Q: What does WC give for C14 TaMn₂ (-1.6% biaxial strain in the (0001) plane)?
A: The density of electronic states g(E) within roughly 0.4 eV on either side of the Fermi level is 1.369 states/eV per atom.